DFT results

* Cr₂TiNbHf₂N₆ (space group C2, No. 5): DFT (PBEsol) (remark: doubtful: the cell and its end members may not have kept one structure) formation energy referenced to the Imm2 phases of CrTiHfN₃ and CrNbHfN₃ 0.213 meV/atom